DFT results

[r²SCAN] B20 PtAl (space group P2_13, No. 198), (001)-oriented surface, 9.7 Å film (remark: doubtful: it includes the strain energy of another functional's geometry): surface energy per unit area = 1.53 J/m^2
[GGA-PBEsol] orthorhombic NiGe, (100)-oriented surface, 5.3 Å film: surface energy per unit area = 1.88 J/m^2
[GGA-PBE] CoNiAl2 (space group Pmm2, No. 25), (110)-oriented surface, 4.3 Å film: surface energy per unit area = 1.33 J/m^2
[GGA-PBE] HfTiH4 (space group R-3m), (11-20) surface, 8.2 Å film: surface energy per unit area = 1.60 J/m^2
[r²SCAN] FeAsCl (space group Pmn2_1, No. 31), (010)-oriented surface, 22.9 Å film (remark: doubtful: it includes the strain energy of another functional's geometry): surface energy per unit area = 1.76 J/m^2
[GGA-PBE] ZnGeN2 (space group P3m1, No. 156), (11-20)-oriented surface, 6.4 Å film: surface energy per unit area = 1.05 J/m^2
[CHGNet 0.3.0 (machine-learned potential)] NiAs-type CrTe (space group P63/mmc), (10-10) surface, 7.0 Å film: surface energy per unit area = 0.17 J/m^2
[GGA-PBEsol] CrMoCN (space group P-6m2, No. 187), (11-20)-oriented surface, 5.5 Å film (remark: doubtful): surface energy per unit area = 3.16 J/m^2
[MS2] cubic Na3Bi, (110)-oriented surface, 10.7 Å film (remark: doubtful: it includes the strain energy of another functional's geometry): surface energy per unit area = 0.38 J/m^2
[rev-vdW-DF2] CdGeO3 (space group R-3c, No. 167), (11-20)-oriented surface, 10.6 Å film (remark: doubtful: it includes the strain energy of another functional's geometry): surface energy per unit area = 0.97 J/m^2
[GGA-PBEsol] ZrPtSi (space group Pnma, No. 62), (010)-oriented surface, 5.9 Å film (remark: doubtful: it includes the strain energy of another functional's geometry): surface energy per unit area = 2.50 J/m^2
[RPBE] ZnSiN2 (space group P3m1, No. 156), (11-20)-oriented surface, 4.6 Å film (remark: doubtful: it includes the strain energy of another functional's geometry): surface energy per unit area = 1.21 J/m^2
[SevenNet-l3i5 (machine-learned potential)] Al6C3SeS2 (space group P31m, No. 157), (10-10)-oriented surface, 5.2 Å film: surface energy per unit area = 1.01 J/m^2
[GGA-PBE] L10 NiFe, (101)-oriented surface, 6.2 Å film: surface energy per unit area = 2.12 J/m^2
[vdW-DF-cx] CoGa2 (space group P4/mmm), (001) surface, 5.7 Å film (remark: doubtful: it includes the strain energy of another functional's geometry): surface energy per unit area = 1.45 J/m^2
[DFT-LDA] InGaAlAs3 (space group Imm2, No. 44), (010)-oriented surface, 8.2 Å film (remark: doubtful: it includes the strain energy of another functional's geometry): surface energy per unit area = 0.77 J/m^2